Computed values

Q: What does r2SCAN give for SrPdCuAsSb (P4/nmm)?
A: The energy of formation is -0.7 eV per atom.

Task: estimate the r2SCAN result for rhombohedral Mg₃Hg₂SeTe₄ (R3m) ((0001) in-plane biaxial strain of +2%).
Answer: hole mass (harmonic mean over directions) 0.206 m_e, energy relative to the unstrained cell 6.032 meV/atom and mean in-plane stress, positive in tension 1.451 GPa

Task: estimate the DD-r2SCANH result for SbNO2F6 (Cmmm).
Answer: calculated smallest direct gap 10.09 eV and median energy of the optical transitions 18.92 eV

Q: What does WC give for trigonal ordered W₀.₇₅Mo₀.₂₅Mn₂ (P3m1) (remark: doubtful: it includes the strain energy of another functional's geometry)?
A: The energy of formation is -0.1 eV per atom.

Q: What does PBEsol give for trigonal Lu₂CN₂O₂ (P3̄m1)?
A: The hole mass (harmonic mean over directions) is 2.067 m_e.

Q: What does BEEF-vdW give for tetragonal BiSbOS₂ (P4/nmm)?
A: The calculated smallest direct gap is 0.385 eV.

Task: estimate the SOGGA11-X result for rhombohedral Mg₃Hg₂STe₄ (R3m).
Answer: calculated smallest direct gap 2.933 eV

Task: estimate the PET-OMAD-S (machine-learned potential) result for SrSn2Se3 (Immm) (+1.2% uniaxial strain along [010]).
Answer: volume 28 Å³ per atom

Task: estimate the vdW-DF2 result for GeC2As4 (Pn-3m).
Answer: density of states within about 0.4 eV of the Fermi level 0.847 states/eV per atom

Task: estimate the r2SCAN result for PbSbSe2I (C2/m).
Answer: volume 33 Å³ per atom

Task: estimate the PET-OMat-S (machine-learned potential) result for trigonal Nb₄Mo₃Ru₂ (P3̄m1).
Answer: energy of formation -0.1 eV per atom

Q: What does r2SCAN+SOC give for tetragonal PdCuSn₄ (P4/mmm)?
A: The volume is 22 Å³ per atom.

Task: estimate the PET-MAD-S 1.6 (machine-learned potential) result for Ta₂GaC MAX phase.
Answer: volume 14 Å³ per atom

Q: What does PET-OMAD-S (machine-learned potential) give for orthorhombic In₂Au₄BiSb (Amm2) (+1.6% [010] uniaxial strain)?
A: The volume is 22 Å³ per atom.

Task: estimate the HSE06 result for rhombohedral HgCd₃Zn₄Te₈ (R3m).
Answer: calculated smallest direct gap 1.369 eV

Task: estimate the HSE06 result for orthorhombic BaIn₂B₂O₇ (Cmcm).
Answer: volume 14 Å³ per atom

Task: estimate the HSE06+D3(BJ) result for trigonal Hf₂VSe₄Te₂ (P3m1) (at the lattice parameters of Mo₂VSe₄Te₂).
Answer: calculated band gap 0.0 eV

Q: What does PET-OMat-S (machine-learned potential) give for Nb₂SC MAX phase?
A: The volume is 14 Å³ per atom.

Task: estimate the RS-DDH result for monoclinic Ga₂Si₂O₇ (C2/m) (-3.6% [001] uniaxial strain, lateral dimensions fixed).
Answer: calculated band gap 7.0 eV

Q: What does r2SCAN give for cubic Au₂PdAg (Fm3̄m)?
A: The energy of formation is -0.1 eV per atom.

Task: estimate the rev-vdW-DF2 result for tetragonal Ga₅H₉ (I4mm) (remark: doubtful).
Answer: hole mass (harmonic mean over directions) 0.819 m_e

Q: What does PBEsol give for Na2FeC5N6H4O3 (Pnnm) (-3% biaxial strain in the (001) plane)?
A: The strain normal to the (001) plane is 2.479 %.

Task: estimate the r2SCAN+D3(BJ) result for trigonal W₂Mo₂S₅Te₃ (P3m1) (-0.8% [112̄0] uniaxial strain) (remark: doubtful: the gap is so narrow that the bands may be crossed or inverted).
Answer: calculated smallest direct gap 0.705 eV

Task: estimate the M05 result for tetragonal K₂NaLaF₆ (I4/m) ((001) in-plane biaxial strain of -0.75%).
Answer: calculated band gap 9.2 eV